First-principles data

an extra Zn atom in amorphous La2O3 (mean over cells' lowest sites) was studied in r2SCAN meta-GGA (remark: not checked against measurements; a learned potential made the glass; charge or spin leaves the guest in some cells), where its transition level above valence band (+2/0) equals 2.67 eV.

Within HISS + one-dimensional multiphonon theory with HSE06 coupling, the vacancy–Mg complex (v_Ga–Mg_Ga) in gallium nitride (GaN) (N↑ − N↓ equivalent to 2 μB at q = +2 and 1 μB at q = +1) (remark: the same atoms are lower as another defect; such values missed their lab check badly, and real capture can be far faster) is found to have a direct multiphonon capture cross-section at 300 K (hole capture at charge +1) of 4.1e-18 cm².

An ordered alloy with Be on 1 of 16 Ge sites in Ge (space group Fd-3m) (neutral Ge15Be cell of symmetry F-43m, in shear on (111) along [11-2], other stresses relaxed) was studied in r2SCAN meta-GGA, where its distance between the Ge-Be neighbours that the load stretches most (at 0% shear strain) equals 2.275 Å, its distance between the Ge-Be neighbours that the load stretches most (at 1.4% shear strain) equals 2.277 Å, its distance between the Ge-Be neighbours that the load stretches most (at 3.5% shear strain) equals 2.275 Å, its distance between the Ge-Be neighbours that the load stretches most (at 7% shear strain) equals 2.275 Å, its distance between the Ge-Be neighbours that the load stretches most (at 10.5% shear strain) equals 2.283 Å and its distance between the Ge-Be neighbours that the load stretches most (at 14% shear strain) equals 2.288 Å.

Within r2SCAN-D4//ωB97X-D3(BJ), the gas-phase dissociative electron attachment e⁻ + PtCl2(PMe3) → PtCl2⁻ + PMe3 (remark: not checked against measurements) is found to have a thermochemical threshold energy at 0 K of -0.28 eV.

Within DD-PBE0 on HSE06 geometries, the H–Sr complex (H_i–Sr_La) in hexagonal lanthanum oxide (space group #164) (charge -1, spin 1/2, about Cs symmetry, nucleus: La with 7 O at 2.32 to 2.81 Å, 4.76 Å from the atom with the most spin) (remark: this charge is never the stable one) is found to have a net spin on the atom (in its Voronoi cell) of 0.004 electrons.

An ordered monolayer of the thiol C6H6S (R-SH → RS* + H*, R = phenyl, H* on a surface anion) on clean α-Al2O3(1-102) surface (4.11 molecules/nm², 2 per cell) was studied in r2SCAN+rVV10 on rev-vdW-DF2 geometries (remark: this kind of calculation missed its lab check; such changes were mostly too negative), where its change in work function on coating (the step in the vacuum level, with no band bending) equals 0.37 eV.

The band of the wag of SiH2 bonded to Cl and Ge (one mode per cell) at the reacting site after the step SiH2Cl2(g) → SiH2Cl* + Cl* (at two bonded surface atoms (bare Si and bare Ge)) on otherwise hydrogen-covered silicon (110) face (simulation cell of 1.3 nm²) was studied in DFT (PBEsol) (remark: not checked against measurements; the product may have lower forms), where its infrared intensity (per cell, field normal to the surface) equals 76 km/mol.

Within HSE06 hybrid DFT, Sc on Hf's site in HfSiO4 (space group I41/amd) (net spin 1 μB at charge 0 and 0 μB at charge -1) (remark: the same atoms are lower as another defect; from an extrapolated curve; such barriers missed their lab check, and real ones can be far lower) is found to have a classical capture barrier from the configuration-coordinate curves (hole capture at charge -1) of 0.10 eV and a Marcus capture barrier (hole capture at charge -1) of 0.13 eV.

A surface S atom (bonded to H and Zn; accepting an H bond from N, donating an H bond to S; level with the adsorbate-free surface's top heavy atom) beside reacted SiMe3(NMe2) (turned into C5H16NSi (with H from the slab, with no bond to the surface)) on zinc-blende ZnS(110) at 1 ML H2S (one per top Zn), a third of it split into SH and H (coverage = 0.82/nm2) was studied in r2SCAN on r2SCAN+rVV10 geometries (remark: the surface is metastable, as it has a lower form; other products may be lower), where its Bader charge of S (ground state) equals -0.57 e and its Bader charge of S (with the core hole, counting its charge) equals -0.37 e.

Within r2SCAN meta-GGA, the N–Ga complex (N_As–Ga_As) in gallium arsenide (GaAs) (charge -2, atom: As with 4 Ga at 2.42 to 2.57 Å, 3.9 Å from the defect) is found to have a Bader charge of As (ground state) of -0.68 e and a change in the Bader charge of As (from the perfect crystal) of -0.01 e.

Within r2SCAN meta-GGA, N_O near the a-Al2O3/a-In3GaZn2O8 interface (6.9 Å from interface 1 in a-In3GaZn2O8, coordinated by 1 Ga, 1 In and 2 Zn) (remark: one site in one model; includes a wider rearrangement of the stack; not converged with the cell's size; its depth differs with its charge; the same calculation in HSE06 missed its lab check) is found to have an effective correlation energy U (charge +4) of -0.22 eV and an effective correlation energy U (charge +3) of 0.42 eV.

wurtzite CdS (P63mc) with I on 1.39% of the S sites (2.8×10²⁰ cm⁻³) (periodic array of neutral dopants, at the undoped r2SCAN+rVV10 lattice, no spin-orbit coupling) was studied in TASK on r2SCAN geometries (remark: the same calculation in HSE06 missed its lab check), where its Fermi level above the valence band edge equals 3.332 eV, its rise of the absorption edge equals 0.639 eV, its optical effective mass of the electrons equals 0.332 m_e and its unscreened plasma energy equals 1.07 eV.

The etch step (*N)GeF3 + HF(g) → *NH + GeF4(g) (HF breaking the last Ge-N back bond; once the site has reacted with 2 HF; Ge in place of the reacting Si atom; the site also has a dative bond to *NH; the site also has a dative bond to *NH2) on β-Si3N4(0001) with NH2 and NH coverages of 6.0 and 6.0 nm⁻² (in-plane cell area of 1.50 nm²) was studied in rev-vdW-DF2//r2SCAN+rVV10 (remark: not checked against measurements; other bonds change too; the reference surface relaxed to a lower form), where its reaction energy (from the separated reactants to the separated products) equals 0.56 eV.

Within ωB97M-V//r2SCAN+rVV10, the reaction Ti* + 4 F* + NH3(g) → Ti vacancy + TiF4(NH3)(g) at a top Ti atom (originally bonded to 4 O and 2 F) on anatase TiO2(101) fluorinated to 10.3 F per nm² (cell area 1.16 nm²) (remark: not checked against measurements) is found to have an overall reaction energy per atom removed of 2.72 eV.

An In atom (with a share of the trapped electrons; neighbours O at 2.16, 2.19, 2.27 and 2.32 Å; nearest metal In at 2.99 Å; 2.04 Å from the defect) at an O vacancy holding one H (charge -1; as H on metal; the missing O was bonded to 4 In; nearest metals In at 2.0 Å, In at 2.0 Å, In at 2.5 Å, In at 2.5 Å and Zn at 3.4 Å) in amorphous oxide with a metal composition of In:Ga:Zn = 10:1:1 was studied in r2SCAN meta-GGA (remark: not checked against measurements; a learned potential made the glass; it may ionize in a larger cell; metals trap two of the electrons, and in HSE06 such forms are almost never as stable as charge +1; without the cell's charged background, about 0.2 eV higher per unit of positive charge; with the core hole its sign may differ), where its initial-state In 1s binding-energy shift (relative to its element's mean in the defect-free film) equals 0.24 eV and its initial-state In 1s binding-energy shift (relative to the same atom without the defect) equals 0.05 eV.

Within HSE06 hybrid DFT, Al on C's site next to Mg on C's site in C (space group Fd-3m) (charge +1, spin 1, about C3v symmetry, nucleus: C with 4 C at 1.54 to 1.55 Å, 2.52 Å from the atom with the most spin, mean of 3 alike) is found to have an isotropic ¹³C hyperfine coupling a of 2.85 MHz, an axial ¹³C hyperfine coupling b (A∥ = a + 2b) of -0.61 MHz, a net spin on the atom (in its Voronoi cell) of 0.010 electrons, a net s spin on the atom (in its PAW sphere) of 0.001 electrons and a net p spin on the atom (in its PAW sphere) of 0.008 electrons.

Within LAK on r2SCAN geometries, an O atom (bonded to 2 Ga and 1 Zn; 3.70 Å from the defect) at interstitial H (charge -1; as a hydroxyl; nearest metals Ga at 2.2 Å, Ga at 2.2 Å, Zn at 2.4 Å, Ga at 2.9 Å and Ga at 3.1 Å) in amorphous Ga-Zn oxide (Ga:Zn = 2:1) (remark: such values missed their lab check; a learned potential made the glass; metals trap two of the electrons) is found to have a quadrupole coupling C_Q of ¹⁷O of 4.84 MHz.

The recoil ejection of Mo from the surface of molybdenum (100) (clean starting surface, added nitrogen coverage 7.6 nm⁻²) (one trajectory following a 7.991 eV push of Mo directly away from the surface along its normal, 9 Mo-Mo and 4 Mo-N bonds holding it, 0.35 Å beneath the uppermost atom, 0.79 nm² cell at 0 K) was studied in r2SCAN molecular dynamics, where its magnetic moment within the Mo's atomic spheres (at 14.45 fs) equals 1.64 μB, its magnetic moment within the Mo's atomic spheres (at 26.89 fs) equals 2.68 μB, its magnetic moment within the Mo's atomic spheres (at 43.38 fs) equals 3.35 μB, its magnetic moment within the Mo's atomic spheres (at 63.03 fs) equals 4.02 μB, its magnetic moment within the Mo's atomic spheres (at 88.29 fs) equals 4.37 μB and its magnetic moment within the Mo's atomic spheres (at 119.17 fs) equals 4.45 μB.

Within HSE06 hybrid DFT, the vacancy–Ca complex (v_Al–Ca_Al) in aluminum nitride (AlN) (N↑ − N↓ equivalent to 0 μB at q = 0 and 1 μB at q = -1) is found to have a transition level above valence band (0/-1) of 2.07 eV and a transition level below conduction band (0/-1) of 3.52 eV.

Within harmonic transition-state theory on optB88-vdW//rev-vdW-DF2, the reaction Ru(acac)2(CO)2* → Ru(acac)2(CO)* + CO* on Ru(0001) precovered with 23.9 B per nm² (1.59 nm² cell, acac: acetylacetonate) (remark: the same calculation in rev-vdW-DF2 missed its lab check on clean surfaces' barriers; the barrier may be too high, as the path starts above the reactants' lowest state; the saddle has no imaginary mode on a rigid slab; the surface itself rearranges; the search may have missed a lower arrangement of the layer; may be too fast, as any rise to the separated fragments isn't counted) is found to have a log10 of the reaction probability per collision from the gas (300 °C) of -0.3.

Within r2SCAN meta-GGA, the K–Ga complex (K_i–Ga_Si) in alpha-quartz silica (space group #154) (ground-state structure at each charge state q) (remark: depends on the cell's size; not checked against measurements) is found to have a relaxation volume (charge 0) of 45.6 Å³, a slope of the formation energy with tensile biaxial strain in the (001) plane (charge 0) of -220 meV/%, a slope of the formation energy with tensile strain under uniaxial stress along [100] (charge 0, minimum over orientations) of -133 meV/% and a slope of the formation energy with tensile strain under uniaxial stress along [100] (charge 0, maximum over orientations) of -66 meV/%.

MoO2Cl2 adsorbed on bare monoclinic ZrO2(001) (coverage 0.93 per nm², reacted: split into MoO2Cl (on O and Zr) and Cl (on Zr), 1 Mo-Cl bond opened) was studied in ωB97M-V//r2SCAN+rVV10 (remark: not checked against measurements; the surface is metastable, as it has a lower form; other products may be lower), where its reactive adsorption energy from the gas (negative if exothermic) equals -3.88 eV.

A surface Hf atom (bonded to 5 O, and to O of the adsorbate; 2.0 Å below the adsorbate-free surface's top heavy atom) beside intact adsorbed EtOH on bare amorphous HfO2 (coverage 0.84 per nm²) was studied in PBEsol ΔSCF on r2SCAN+rVV10 geometries (remark: its lab check passed, but had no case like this; one small patch, and a learned potential made the glass; at best metastable, as a reacted form is lower; less sure for a transition metal in a compound), where its core-level Hf 4f7/2 binding-energy shift (relative to the substrate's own line) equals 0.10 eV.

Within r2SCAN meta-GGA, Al substituting for Si at the coincidence interface of tetragonal WSi2(110) with Si-terminated 3C-SiC(111) (one solute atom per 0.71 nm², matched at 4:9 surface cells, rotated by 0.2°, SiC strained by -1.7% and -2.5%) (remark: not checked against measurements; an idealized interface, with no sites tried inside the SiC; includes a transfer of charge that parted faces wouldn't have) is found to have a free-surface segregation energy from a substitutional site in bulk WSi2 (negative if bound) (solute on the SiC fracture surface) of 0.12 eV.